| compound | space group | system | theory | remark | result |
|---|---|---|---|---|---|
| 4H-SiC | - | (H_i + As_Si) complex, 4H polytype, charge 0, Cs symmetry, local vibrational mode: the 3rd highest of 3 | DFT (r2SCAN) | - | ω_harm 1438 1/cm; harmonic frequency with the defect's H replaced by D 1064 1/cm |
| a-SiO2 surface at a coverage of 4.1 OH/nm² | - | gain peak (mostly the O-H stretch of hydrogen-bonded OH bonded to Si; the higher in wavenumber of 2 such) in the infrared difference spectrum (after less before, reacting groups only, field normal to the surface, 20 cm-1 line width) of the step O-H* + O-Hf(C5H5)(NMe2)2* → (O)2Hf(C5H5)(NMe2)* + HNMe2 (earlier: HfCp(NMe2)3 binds at O-H and loses NMe2 as HNMe2), 1.5 nm² per periodic cell | r2SCAN+rVV10 | such values missed their lab check in r2SCAN+rVV10; one small patch, and a learned potential made the glass; the product may have lower forms | harmonic vibrational wavenumber ν̃ 3347 1/cm |
| β-Si3N4(0001) with 6.0 NH2 and 6.0 NH per nm² | - | band of the antisymmetric N-H stretch of weakly hydrogen-bonded NH2 bonded to Hf and Si (one mode per cell) at the reacting site after the step N-HfCl3* + NH3 → N-HfCl2(NH2)* + HCl (earlier: HfCl4 binds at N-H and loses Cl as HCl), 1.5 nm² cell | r2SCAN+rVV10 | such values missed their lab check in r2SCAN+rVV10; the product may have lower forms | harmonic vibrational wavenumber ν̃ 3583 1/cm; harmonic band position after H → D exchange 2642 1/cm |
| Si | - | C_i, charge +1, C2v symmetry, local vibrational mode: the 2nd highest of 2 | PBEsol at r2SCAN's lattice | - | harmonic vibrational frequency (64-site supercell) 882 1/cm |
| α-Al2O3 | R-3c | C on O's site next to interstitial Cu, charge -1, C1 symmetry, local vibrational mode: the highest of 2 | HSE06 at r2SCAN's lattice | its lab check passed, but had no case like this | ω_harm 1029 1/cm |
| monoclinic HfO2 | - | (Si_Hf + Nb_Hf) complex, charge +1, C1 symmetry, local vibrational mode: the 2nd highest of 2, mainly a stretch of O-Si | DFT (r2SCAN) | its lab check passed, but had no case like this; may lie within the host's longitudinal optical band | ω_harm 865 1/cm; harmonic frequency with the defect's ²⁸Si replaced by ³⁰Si 859 1/cm; harmonic frequency ω with an O atom 1.66 Å away from the defect's Si labeled as ¹⁸O instead of ¹⁶O 838 1/cm |
| Ge(100)-(2×1), with one H on each dimer atom | - | band of the Ge-H stretch of GeH bonded to three Ge (one mode per cell) at the reacting site before the step Ge-H* + SiMe3(NMe2) → Ge-NMe2* + SiHMe3, 1.3 nm² cell | rev-vdW-DF2 | - | harmonic vibrational wavenumber ν̃ 1965 1/cm |
| Si2N2O | Cmc21 | C on N's site next to C on N's site, charge +2, C1 symmetry, local vibrational mode: the highest of 2, shared by the defect's C and C | RPBE at r2SCAN's lattice | its lab check passed, but had no case like this; the structure may be metastable in r2SCAN; may lie within the host's longitudinal optical band | ω_harm 1261 1/cm |
| gaseous ZrCl3⁺ | - | singlet, cation of: zirconium trichloride | ωB97X-D3(BJ) | - | harmonic vibrational wavenumber (mode 1 of 6, in increasing order) 88 1/cm; harmonic vibrational wavenumber (mode 2 of 6, in increasing order) 114 1/cm; harmonic vibrational wavenumber (mode 3 of 6, in increasing order) 115 1/cm; harmonic vibrational wavenumber (mode 4 of 6, in increasing order) 460 1/cm; harmonic vibrational wavenumber (mode 5 of 6, in increasing order) 494 1/cm; harmonic vibrational wavenumber (mode 6 of 6, in increasing order) 494 1/cm |
| HfZrO4 | Pc, #7 | (H_i + Sr_Hf) complex, polar orthorhombic phase, Hf and Zr in alternate (001) planes, charge -1, C1 symmetry, local vibrational mode: the highest of 2, mainly a stretch of O-H | PBEsol at r2SCAN's lattice | - | ω_harm 3399 1/cm |
| GaN | - | (H_i + F_N) complex, charge +1, C1 symmetry, local vibrational mode: the 3rd highest of 4 | HSE06 at r2SCAN's lattice | - | harmonic wavenumber for a supercell of 72 lattice sites with single-k-point sampling 822 1/cm |
| clean Si0.75Ge0.25(001)-2×1 | - | band of the symmetric Ge-H stretch of GeH3 bonded to Si (one mode per cell) at the reacting site after the step GeH4(g) → GeH3* + H* (at the two atoms of one dimer (bare Si and bare Si)), 2.4 nm² per periodic cell | rev-vdW-DF2 | the product may have lower forms | harmonic vibrational wavenumber ν̃ 2023 1/cm |
| zinc-blende SiGe | F-43m | interstitial C, an ordered alloy, charge 0, C2v symmetry, local vibrational mode: the 2nd highest of 3, mainly a stretch of Ge-C | DFT (r2SCAN) | - | ω_harm 788 1/cm; harmonic wavenumber for a supercell of 64 lattice sites with single-k-point sampling 772 1/cm; harmonic vibrational wavenumber after ¹²C → ¹³C isotopic substitution of the defect's C 761 1/cm |
| AlN | - | (H_i + B_Al) complex, charge -1, Cs symmetry, local vibrational mode: the 2nd highest of 5, a bend or wag of H across its bond to B | DFT (r2SCAN) | - | ω_harm 1678 1/cm; harmonic frequency with the defect's H replaced by D 1210 1/cm |
| gaseous ZnFBr | - | name: bromofluorozinc | ωB97X-D3(BJ) | - | harmonic vibrational wavenumber (mode 1 of 4, in increasing order) 125 1/cm; harmonic vibrational wavenumber (mode 2 of 4, in increasing order) 126 1/cm; harmonic vibrational wavenumber (mode 3 of 4, in increasing order) 311 1/cm; harmonic vibrational wavenumber (mode 4 of 4, in increasing order) 688 1/cm |
| bixbyite In2O3 | Ia-3, #206 | (N_O + F_O) complex, charge 0, C1 symmetry, local vibrational mode: the only one | RPBE at r2SCAN's lattice | its lab check passed, but had no case like this | ω_harm 675 1/cm |
| MgO | Fm-3m | vacancy of Mg next to interstitial H, charge -1, C4v symmetry, local vibrational mode: the 2nd highest of 2, a bend or wag of H across its bond to O, 2-fold degenerate | DFT (r2SCAN) | - | ω_harm 850 1/cm; wavenumber ν̃ in the harmonic approximation from the smaller displacement set of the XC functional comparison 852 1/cm |